First-principles data

| formula | space group | system | functional | stored elastic energy at 14.3% elongation [meV atom⁻¹] | stored elastic energy at 15% elongation [meV atom⁻¹] | stored elastic energy at 15.6% elongation [meV atom⁻¹] | stored elastic energy at 16.2% elongation [meV atom⁻¹] |
|---|---|---|---|---|---|---|---|
| AlN | P6_3mc | ordered alloy formed by replacing 1 out of every 6 Al atoms with Y, wurtzite phase, neutral Al5YN6 cell with P31m symmetry, under uniaxial tensile stress in the [0001] direction | r²SCAN | 189.6 | 204.4 | 218.1 | 231.3 |